Computed values

At the MACE-MPA-0 (machine-learned potential) level, InCuAg4 in F-43m shows an E_f of 0.2 eV atom⁻¹.
At the GGA-PBEsol level, Ni2CuIn in Fm-3m shows an E_f of -0.1 eV atom⁻¹.
At the HSE06 hybrid DFT level, Cu2CaGeSe4 in I-4 shows an E_f of -0.7 eV atom⁻¹.
According to rev-vdW-DF2, GaSCl in P21/m has an E_f of -1.0 eV atom⁻¹.
At the r2SCAN meta-GGA level, IrCoTa in Pmma shows an E_f of -0.4 eV atom⁻¹.
At the PET-OMAD-S (machine-learned potential) level, Ga2AgCuSe4 in P1 shows an E_f of -0.4 eV atom⁻¹.
At the SevenNet-l3i5 (machine-learned potential) level, Nb3TaN4 in P21/m shows an E_f of -0.9 eV atom⁻¹.
According to r2SCAN meta-GGA, Cu5Rh in Amm2 has an E_f of 0.0 eV atom⁻¹.
According to GGA-PBEsol, GaNiPtLi in F-43m has an E_f of -0.5 eV atom⁻¹.
According to r2SCAN meta-GGA, Ga6NP5 in P3m1 has an E_f of -0.4 eV atom⁻¹.
At the RPA@r2SCAN level, MgCdO2 in P4/nmm shows an E_f of -2.1 eV atom⁻¹.
At the r2SCAN meta-GGA level, GaCu2AuS4 in I-42m shows an E_f of -0.4 eV atom⁻¹.
At the PET-MAD-S 1.6 (machine-learned potential) level, P8S9 in R-3m (remark: doubtful: it includes the strain energy of another functional's geometry) shows an E_f of 0.1 eV atom⁻¹.
At the r2SCAN+rVV10 level, BaHgSb2 in P4/nmm (remark: doubtful: it includes the strain energy of another functional's geometry) shows an E_f of -0.6 eV atom⁻¹.
At the HSE06 hybrid DFT level, HgZn7Se7Te in P3m1 shows an E_f of -0.7 eV atom⁻¹.
At the WC level, TaV2C2 in C2/c (remark: doubtful: it includes the strain energy of another functional's geometry) shows an E_f of -0.6 eV atom⁻¹.
According to BEEF-vdW, GaPdU in P-62m (remark: doubtful: it includes the strain energy of another functional's geometry) has an E_f of -0.4 eV atom⁻¹.
According to r2SCAN meta-GGA, NiIn2Co5 in R3m has an E_f of 0.4 eV atom⁻¹.
At the HSE06 hybrid DFT level, TiSi3NbC5 in P3m1 (remark: doubtful: it includes the strain energy of another functional's geometry) shows an E_f of -0.1 eV atom⁻¹.
According to GGA-PBEsol, Al4RhIr2 in R-3m has an E_f of -0.9 eV atom⁻¹.
According to r2SCAN meta-GGA, TiCa2GeO6 in I4/m has an E_f of -3.0 eV atom⁻¹.
According to GGA-PBEsol, InHg2AgSe2S2 in Cm has an E_f of -0.3 eV atom⁻¹.
At the PET-OMat-S (machine-learned potential) level, SnZn5Ru6 in Cmmm shows an E_f of 0.1 eV atom⁻¹.
Measurements on SnO2 (rutile, P42/mnm) find a formation enthalpy of -138.8 kcal/mol. At the TM level, fluorite-type SnO2 (remark: doubtful: it includes the strain energy of another functional's geometry) shows an E_f of -1.7 eV atom⁻¹.